Calculated properties

1. Ba4Sb2O (I4mm): r2SCAN+rVV10 formation energy from the elements -1.81 eV per atom
2. AgPt3O6 (Cmmm): r2SCAN formation energy from the elements -0.58 eV per atom